* EuLu2O4 in Pnma, (100) surface: r2SCAN meta-GGA E_surf 1.17 J m-2
* Be3Co4Ge in P4/mmm, (110) face, ISPIN = 1: r2SCAN+rVV10 E_surf 3.20 J m-2
* Ga2Zn3Ge3N8 in P-4, (103) face: r2SCAN meta-GGA (remark: may be polar) E_surf 2.38 J m-2
* Ag3Pd2Li in Cmmm, (131) face: r2SCAN meta-GGA E_surf 1.05 J m-2
* TiHfN in Cmmm, (100) face: r2SCAN meta-GGA E_surf 2.22 J m-2
* Cu3Pd4Sb in P4/mmm, (100) face: r2SCAN+rVV10 E_surf 1.50 J m-2
* BaGeTeO6 in P-6c2, (20-23) surface: r2SCAN+rVV10 (remark: may be polar) E_surf 1.17 J m-2
* Ni3Zr3C in Fd-3m, (211) face, ISPIN = 1: r2SCAN meta-GGA E_surf 2.14 J m-2
* Mn3W2Si in P63/mmc, (10-11) face: r2SCAN meta-GGA E_surf 2.83 J m-2
* Fe7Co in Im-3m, (310) surface: r2SCAN meta-GGA E_surf 2.59 J m-2
* V3BO6 in Pnma, (001) face: r2SCAN+U E_surf 1.55 J m-2
* C16 NiZr2 in I4/mcm, (100) face, ISPIN = 1: r2SCAN+rVV10 E_surf 2.21 J m-2
* ZrHfN in Pmn21, (121) face: r2SCAN meta-GGA E_surf 2.30 J m-2
* Mn2BaGe2 in I4/mmm, (104) face: r2SCAN meta-GGA E_surf 0.86 J m-2
* Ga8Zn3Ca3 in Immm, (011) face: r2SCAN meta-GGA E_surf 0.85 J m-2
* Ag2TeSe3 in Cc, (11-2) surface: r2SCAN+rVV10 E_surf 0.45 J m-2
* Bi3La3O11 in Pn-3, (111) face: r2SCAN meta-GGA E_surf 0.41 J m-2
* ZnCu2GeTe2S2 in C2, (100) face: r2SCAN meta-GGA E_surf 0.37 J m-2
* GdNi5 in P6/mmm, (20-21) surface: r2SCAN meta-GGA E_surf 2.07 J m-2
* GaHf2Sb3 in P-4m2, (110) face: r2SCAN+rVV10 E_surf 1.28 J m-2
* GaFe3N in R-3m, (10-11) face: r2SCAN meta-GGA E_surf 1.31 J m-2
* Ru6Ta7B8 in P6/m, (20-21) face: r2SCAN meta-GGA E_surf 3.14 J m-2
* AlBi8Lu7O32 in C2, (1-31) face: r2SCAN meta-GGA (remark: may be polar) E_surf 1.15 J m-2
* cation-ordered orthorhombic TiZnN2, (010) face: r2SCAN+rVV10 E_surf 2.01 J m-2
* OsGd2 in Pnma, (010) face: r2SCAN+rVV10 E_surf 1.23 J m-2
* In2TeSe in P-6m2, (10-17) face: r2SCAN meta-GGA (remark: may be polar) E_surf 0.40 J m-2
* Pt2Ca2Ge in C2/c, (101) face: DFT-LDA E_surf 1.10 J m-2
* GdRhTe in F-43m, (110) surface: r2SCAN+rVV10 E_surf 1.16 J m-2
* CdAg5Mg4 in P4/mmm, (215) face: r2SCAN meta-GGA (remark: perhaps lowered by a distortion) E_surf 1.00 J m-2
* ZnMnSi2O6 in C2/c, (100) surface: r2SCAN meta-GGA E_surf 0.98 J m-2
* SnAgEr in P63mc, (0001) face: r2SCAN+rVV10 E_surf 1.60 J m-2
* La5Mn5O16 in P1, (-111) surface: r2SCAN meta-GGA E_surf 1.29 J m-2